At the HSE level, cubic Nb$_6$RhAu (space group No. 200) shows a bulk modulus of 213 GPa. According to PET-OMat-S (machine-learned potential), monoclinic CsTlSe (space group No. 12) has a bulk modulus of 12 GPa. According to PET-OMAD-S (machine-learned potential), monoclinic Tl$_2$SnCd$_2$Te$_4$ (space group No. 12) has a bulk modulus of 24 GPa. At the GGA-PBEsol level, Rb3K2AgBi2 (space group R-3m) shows a bulk modulus of 14 GPa. At the GGA-PBEsol level, rhombohedral Sc$_2$Co$_3$Ir (space group No. 166) shows a bulk modulus of 196 GPa. At the PET-OMAD-S (machine-learned potential) level, VCuAl (space group I4mm) shows a bulk modulus of 150 GPa. At the DFT-LDA level, tetragonal Mg$_3$RhCd$_2$ (space group No. 123) shows a bulk modulus of 76 GPa. According to GGA-PBEsol, trigonal La$_2$In$_2$Si$_3$Ge (space group No. 156) has a bulk modulus of 70 GPa. At the HSE level, orthorhombic V$_5$Cr (space group No. 65) (remark: doubtful: it relaxed to a cell whose proportions differ from the given one's by over 8%) shows a bulk modulus of 217 GPa. At the PET-OMat-S (machine-learned potential) level, tetragonal ScPdAg (space group No. 107) shows a bulk modulus of 98 GPa. At the PET-OMAD-S (machine-learned potential) level, tetragonal BiTeO (space group No. 139) shows a bulk modulus of 68 GPa. According to HSE, cubic Cs$_3$KH$_4$ (space group No. 221) has a bulk modulus of 10 GPa. At the GGA-PBEsol level, rhombohedral Lu$_2$TeS (space group No. 160) shows a bulk modulus of 90 GPa. According to GGA-PBEsol, cubic La$_6$Ga$_2$NO (space group No. 225) has a bulk modulus of 74 GPa. According to GGA-PBEsol, tetragonal CuAl$_3$Sb$_2$Te$_2$ (space group No. 115) has a bulk modulus of 56 GPa. According to MACE-MPA-0 (machine-learned potential), monoclinic Mg$_3$Pt$_6$Co$_2$Ni (space group No. 12) has a bulk modulus of 167 GPa.